Calculations on SrCa4Au2(001) surface (space group P21/m) (slab thickness = 8.1 Å) with HSE12s+SOC yield a work function of 2.59 eV.
Calculations on Mg2ZnHg7S6Se4 (space group C2) with r2SCAN yield an electron effective mass of 0.07 m_e.
Calculations on the (110) surface of CaMg2Y3 (space group P4/mmm) (5.3 Å film) with SG4 yield a density of states within about 0.2 eV of the Fermi level of 1.455 states/eV per atom.
Calculations on a neutral missing N atom (next to 3 Al) in In3Al3N4As2 (space group Cm) (36-atom host supercell) with r2SCAN yield a mean outward shift of the defect site's first shell of neighbours of 0.577 Å and a largest shift of a host atom of 1.126 Å.
Calculations on KIrTeSe (space group C2/m) with r2SCAN yield a density of 7.133 g/cm³, a mean distance to the nearest neighbour of 2.764 Å, a lattice constant a of 14.87 Å, a lattice constant b of 4.007 Å, a lattice constant c of 6.906 Å and a β of the conventional cell of 97.83 °.
Calculations on Ta2Fe3Sn (space group P63/mmc) with r2SCAN+rVV10 yield a density of states within about 0.4 eV of the Fermi level of 0.768 states/eV per atom, a spin polarisation near the Fermi level of 42.05 % and a largest spin moment on one atom of 2.381 μB.
With LDA, we obtain for MgGa5 (space group R32) (remark: doubtful) a density of states within about 0.4 eV of the Fermi level of 0.345 states/eV per atom.
Calculations on a neutral missing Ca atom (20-fold site) in Ca3Ag2Al7 (space group R-3m) (48-atom host supercell) with r2SCAN+D3(BJ)-ATM+SOC yield a density of states within about 0.4 eV of the Fermi level of 0.373 states/eV per atom.